1. HNO3 on α-cristobalite SiO2(101) with 4.9 single silanols per nm², coverage 0.61 per nm², intact: RPBE-D3//r2SCAN+rVV10 (remark: the same calculation in r2SCAN+rVV10 missed its lab check) E_slab+ads − E_slab − E_ads,free -0.52 eV